Simulation summary

Task: estimate the r2SCAN-D4//PBE0-D3(BJ) result for the gas-phase reaction Zr(NEt2)4 + HF → ZrF(NEt2)3 + HNEt2 (remark: not checked against measurements; the reactants first form a complex; the barrier from the reactants' complex may be much higher).
Answer: activation enthalpy at 298 K (one step, from separated reactants) -55.4 kJ/mol

Q: What does ωB97M(2)//PBE0-D3(BJ) give for the gas-phase reaction ZnMe(OEt) → ZnHMe + MeCHO (remark: not checked against measurements)?
A: The activation enthalpy at 298 K (one step) is 145.6 kJ/mol.